First-principles data

LAK predicts that TiNbWN3 (space group #156) has a mean density of states in a window of roughly ±0.4 eV centred on E_F of 0.266 states/eV per atom. BEEF-vdW gives Fe5CoGe6 (space group #10) a mean density of states in a window of roughly ±0.4 eV centred on E_F of 0.769 states/eV per atom and a spin polarisation near the Fermi level of -39.79 %.